- BaCaSn2O6 [P4/mmm, tetragonal]: DFT-HSE06 formation energy -2.24 eV/atom
- NaLaNiCuAs2 [P-6m2, hexagonal], -1.6% isotropic strain within the (0001) plane: DFT-HSE06 volume 20.0 Å³/atom